Calculated properties

With r2SCAN meta-GGA, we obtain for SSe2Sn5Te2 (space group No. 160) (with the lattice vectors of Pb5SSe2Te2) a calculated direct gap E_g,dir of 0.422 eV.
Calculations on As2Cl2O6Ti (space group No. 147) with rVV10 (remark: doubtful) yield a hole conductivity effective mass (directional harmonic mean) of 3.285 m0.
With DFT (PBEsol), we obtain for SrCaLa2Au (space group P4/mmm) (remark: without LO-TO splitting) a top zone-centre optical mode of 212 cm^-1.
With r2SCAN+D3(BJ), we obtain for Bi2Se2Te (space group No. 160) a frequency of the lowest Γ-point optical mode (negative values denote imaginary frequencies) of 38.36 cm^-1, a direction-averaged lattice contribution to the thermal conductivity at room temperature of 1.726 W/m·K, a lattice contribution to the thermal conductivity normal to the c axis at room temperature of 2.219 W/m·K, a lattice contribution to the c-axis thermal conductivity at room temperature of 0.741 W/m·K and a mean κ_lat of the monoisotopic crystal at room temperature of 1.730 W/m·K. In experiments on Bi2Se2Te (R-3m), the thermal conductivity is 1.45 W/(m K) (total, n-type) and the thermal conductivity is 1.45 W/(m K) (n-type).
With HSE06 hybrid DFT, we obtain for Y6Ge2Te3Se (space group C2) a volume per atom of 27 Å³ per atom.
With PET-MAD-S 1.6 (machine-learned potential), we obtain for CsSeTeY (space group No. 160) an incompressibility of 34 GPa.
Calculations on Al2GaH3K3Sb3 (space group No. 8) with r2SCAN meta-GGA yield a low-frequency dielectric constant of 10.
With HISS, we obtain for Rb2Zn2OS2 (space group C2/m) a volume per atom of 22 Å³ per atom.
Calculations on Br6CsMgSb (space group No. 149) (3 GPa) with BEEF-vdW yield a volume per atom of 35 Å³ per atom.
Calculations on FK3Te (space group No. 221) with HSE06 hybrid DFT yield a volume per atom of 30 Å³ per atom.
With HSE06 hybrid DFT, we obtain for BaO2 (space group No. 63) (-3.6% axial strain in the [010] direction) a calculated energy band gap of 4.3 eV.
Calculations on As2KTa (space group No. 122) with HSEsol yield a calculated energy band gap of 1.0 eV.
Calculations on Pt3Rh (space group No. 221) (2 GPa) with HSE06 hybrid DFT yield a calculated energy band gap of 0.0 eV.
Calculations on HgMg2Te6Zn3 (space group No. 156) with HSE06 hybrid DFT yield a CBM effective mass of 0.11 m0.
Calculations on CaNa2SSnTe3 (space group No. 8) with PET-OMat-S (machine-learned potential) yield a frequency of the lowest Γ-point optical mode (negative values denote imaginary frequencies) of 32.46 cm^-1.
Calculations on TaNbW2BC (space group P1) with DFT (PBEsol) yield an E_f of -0.4 eV per atom.